DFT results

[HSE06 hybrid DFT] fresnoite (Ba2TiSi2O8) (remark: or more): electron mass in HSE06, in the heaviest direction = 50 mₑ
[HSE06 hybrid DFT] Mg2Ti3O8 (P63mc, #186) (remark: or more): electron mass in HSE06, in the heaviest direction = 50 mₑ
[HSE06 hybrid DFT] strontium uranate (R-3m, #166) (remark: or more): electron mass in HSE06, in the heaviest direction = 50 mₑ
[HSE06 hybrid DFT] Ba2UO5 (C2/c, #15) (remark: or more): electron mass in HSE06, in the heaviest direction = 50 mₑ
[HSE06 hybrid DFT] PrTi6Sb7O24 (P1, #1) (remark: or more, without spin-orbit coupling): electron mass in HSE06, in the heaviest direction = 50 mₑ
[HSE06 hybrid DFT] zinc tantalate (Pbcn, #60) (remark: or more): electron mass in HSE06, in the heaviest direction = 50 mₑ
[HSE06 hybrid DFT] monoclinic aluminium niobate (remark: or more): electron mass in HSE06, in the heaviest direction = 50 mₑ
[HSE06 hybrid DFT] titanium oxysulfate (Pnma, #62) (remark: or more): electron mass in HSE06, in the heaviest direction = 50 mₑ
[HSE06 hybrid DFT] Sr8PtSi2O14 (C2, #5) (remark: or more): electron mass in HSE06, in the heaviest direction = 50 mₑ